DFT results

formula, space group, theory, result
SrMg3Ni, Pm-3m, r²SCAN, C11 98.3 GPa; C12 10.9 GPa; C44 12.3 GPa
Sr3Au3In8, C2/m, r²SCAN, C44 33.3 GPa; C55 19.0 GPa; C66 22.2 GPa; C15 -1.1 GPa; C25 -12.7 GPa; C35 7.2 GPa
SrAuZn3, I4mm, r²SCAN, C11 81.5 GPa; C12 46.6 GPa; C13 61.4 GPa; C33 80.7 GPa; C44 26.2 GPa; C66 14.3 GPa
BaNi8P4, I4/m, r²SCAN, C11 251 GPa; C12 110 GPa; C13 112 GPa; C33 222 GPa; C44 78.4 GPa; C66 59.1 GPa
Ba6PdPt2Ag, R3, r²SCAN, C11 34.1 GPa; C12 17.2 GPa; C13 18.3 GPa; C33 36.6 GPa; C44 12.0 GPa; C14 -1.1 GPa
C9H19NO7, P1, r2SCAN+rVV10, C11 28.9 GPa; C12 20.9 GPa; C13 10.6 GPa; C22 39.3 GPa; C23 16.2 GPa; C33 29.4 GPa
Ca3SnTe4, Cmmm, r2SCAN+rVV10, C44 17.5 GPa; C55 45.7 GPa; C66 17.7 GPa
C12H12CdN4O5S, P-1, r2SCAN+rVV10, C11 18.3 GPa; C12 11.9 GPa; C13 11.0 GPa; C22 55.9 GPa; C23 8.7 GPa; C33 17.5 GPa